InGa5As3Sb3 [P1], Zn_{Ga} defect (site 4 of 5), 1 in 20 by r²SCAN (remark: doubtful) → substitution energy 0.46 eV
wolframite-type ScNbO4 [P2/c], Ca_{Sc} defect, 1 in 4 by LDA (remark: doubtful: it includes the strain energy of another functional's geometry) → substitution energy 3.86 eV
WN [P63mc], Bi_{W} defect (site 2 of 2), 1 in 16 by PET-OMAD-S (machine-learned potential) → substitution energy 5.73 eV
cubic ZnS, Pd_{Zn} defect, 1 in 16 by SevenNet-0 (machine-learned potential) → substitution energy 1.52 eV
wattersite (CrHg5O6), Al_{Hg} defect (site 1 of 3), 1 in 10 by r²SCAN (remark: doubtful: two programs disagree under PBEsol) → substitution energy -5.95 eV
Sr2FeNbO6 [Fm-3m], Cd_{Fe} defect, 1 in 4 by PBEsol → substitution energy 3.02 eV
Hf3Sn2S2Se8 [P-3m1], Ga_{Sn} defect, 1 in 6 by r²SCAN (remark: doubtful: it includes the strain energy of another functional's geometry) → substitution energy 0.71 eV
Mo3VS3Se5 [P3m1], Te_{Se} defect (site 4 of 5), 1 in 15 by PET-OMat-S (machine-learned potential) (remark: doubtful: it includes the strain energy of another functional's geometry) → substitution energy 0.71 eV
Se2Cl [C2/m], P_{Se} defect (3-fold site), 1 in 24 by r²SCAN+D3(BJ) → substitution energy 0.09 eV
NbRh2Pt [P4/mmm], Ta_{Nb} defect, 1 in 8 by PET-OMAD-S (machine-learned potential) → substitution energy -0.32 eV
Sr4FeSbO8 [Cmmm], As_{O} defect (next to 1 Fe), 1 in 16 by r²SCAN+rVV10 (remark: not the ground state; doubtful: it includes the strain energy of another functional's geometry) → substitution energy 5.69 eV
ScRhAu2 [P4/mmm], Zr_{Sc} defect, 1 in 8 by PBEsol → substitution energy 0.71 eV
Hf2FeSi2 [C2/m], As_{Si} defect (next to 1 Fe, 7 Hf and 1 Si), 1 in 12 by r²SCAN → substitution energy -0.03 eV
ordered RbSbS0.5Se1.5 [P1], Cl_{Se} defect (site 2 of 3), 1 in 12 by r²SCAN → substitution energy -0.66 eV
KEuSiS4 [P21/m], Sb substituting for Si, 1 in 4 by r²SCAN (remark: doubtful: it includes the strain energy of another functional's geometry) → substitution energy 1.61 eV
Nb3WC4 [R-3m], Ta substituting for W, 1 in 4 by r²SCAN+SOC → substitution energy -1.94 eV
Ti5Al2CN2 [R-3m], Zr_{Ti} defect (next to 6 N), 1 in 20 by vdW-DF2 (remark: doubtful: it includes the strain energy of another functional's geometry) → substitution energy 0.38 eV
Ti2Si3 [P63/mmc], W_{Ti} defect, 1 in 16 by HSE06 (remark: doubtful: it includes the strain energy of another functional's geometry) → substitution energy 1.47 eV
Ti5Sn3 [P63/mcm], Pb substituting for Sn, 1 in 12 by r²SCAN+SOC (remark: doubtful: it includes the strain energy of another functional's geometry) → substitution energy 0.73 eV
full-Heusler MnCo2Al, Cu_{Mn} defect, 1 in 8 by PBEsol → substitution energy 1.00 eV
V4InC2As [P-6m2], Ti_{V} defect (site 2 of 2), 1 in 16 by r²SCAN → substitution energy -0.75 eV
Ba3SrNb2O9 [P-3m1], Cl substituting for O (6-fold site), 1 in 18 by mBEEF (remark: doubtful: it includes the strain energy of another functional's geometry) → substitution energy 3.40 eV
Mo3ReSe8 [Imm2], P_{Se} defect (site 4 of 4), 1 in 16 by rVV10 → substitution energy -0.20 eV
VCo3 [Pm-3m], Fe substituting for V, 1 in 8 by BLYP (remark: doubtful: it includes the strain energy of another functional's geometry) → substitution energy 0.30 eV
In2Al3BAs6 [Cm], Si substituting for In (site 2 of 2), 1 in 6 by PBEsol → substitution energy 0.57 eV
Al3NP2 [Imm2], O_{N} defect, 1 in 9 by PBEsol → substitution energy -1.90 eV
Zn2Ti3O8 [C2/m], Cd_{Zn} defect, 1 in 4 by HSE06 → substitution energy 0.84 eV
Ti2Mo3Si3 [C2/c], Mn_{Ti} defect, 1 in 8 by HSE06 (remark: doubtful: it includes the strain energy of another functional's geometry) → substitution energy 1.57 eV
V2Se3 [Cm], Mn_{V} defect (site 2 of 3), 1 in 12 by r²SCAN (remark: doubtful: the cells may be in different spin or electronic states, so their differences needn't come from the stated change) → substitution energy -4.59 eV
Mg7Sb [P-6m2], Cd_{Mg} defect (site 2 of 3), 1 in 42 by HSE06 (remark: doubtful) → substitution energy -0.30 eV
Ca2ZnNAs [P4/mmm], Si_{As} defect, 1 in 6 by PET-OMat-S (machine-learned potential) → substitution energy 1.89 eV
NaIrPb2O6 [R3], In_{Pb} defect (site 1 of 2), 1 in 6 by HSE06 (remark: doubtful: it includes the strain energy of another functional's geometry) → substitution energy -1.44 eV